Simulation summary

Within r²SCAN, Tb4Fe3B6 (space group C2/m) is found to have an elastic stiffness C44 of 1.9 GPa, an elastic stiffness C55 of 29.9 GPa, an elastic stiffness C66 of 121 GPa, an elastic stiffness C15 of -19.1 GPa, an elastic stiffness C25 of 0.2 GPa and an elastic stiffness C35 of 24.4 GPa. Within r2SCAN + SOC, RbUO₃Cl (space group P2₁/m) is found to have a valence-band spin splitting Δv of 0.00 meV, a k-linear spin-splitting coefficient of the valence band of 0.00 eV Å, a conduction-band spin splitting Δc of 0.00 meV and a spin-splitting coefficient αCB of 0.00 eV Å.